Calculated properties

* fluorinated (-111) facet of m-HfO2 carrying 18.3 F per square nanometre, top Hf atom (originally bonded to 6 F; already out on the surface, 6.3 Å from its lattice site), restructured surface, 1.31 nm² supercell: r²SCAN+rVV10 (remark: the surface has many rebuilt forms, and lower ones may exist; the surface is metastable, as it has a lower form) Bader charge of the Hf atom 2.85 e
* chlorine-terminated m-HfO2(-111) with a Cl surface density of 9.2 nm⁻², top Hf atom (originally bonded to 4 O and 3 Cl) carrying 1 OH (the surface has 1 Cl fewer), in-plane supercell area: 1.31 nm2: r²SCAN+rVV10 (remark: a state may be metastable; includes the strain of a crowded layer) Bader charge of the Hf atom 2.69 e, total ligand charge by Bader partitioning -0.70 e, distance the Hf atom is displaced outwards -0.02 angstrom, shortest hafnium–surface bond length 2.03 angstrom, CN of Hf to the surface (remaining bonds, excluding ligands) 6
* amorphous form of HfOF2, top Hf atom (originally bonded to 6 F) carrying 2 NMe2 (the surface has 2 F fewer), in-plane supercell area: 1.39 nm2: r²SCAN+rVV10 (remark: one site of one small amorphous model) Bader charge of the Hf atom 2.73 e, total ligand charge by Bader partitioning -1.07 e, distance the Hf atom is displaced outwards -0.09 angstrom, shortest hafnium–surface bond length 2.04 angstrom, CN of Hf to the surface (remaining bonds, excluding ligands) 4
* Hf substituting for Mo in an amorphous Al2O3 capacitor with Mo(110) electrodes and 6.2 additional O atoms per nm², interface 1, first electrode layer from the oxide, 6 molybdenum and 3 oxygen neighbours, N = 8.9×10¹³ cm⁻²: hybrid DFT (HSE06) (remark: one site in one model) Bader charge of the Hf atom 1.89 e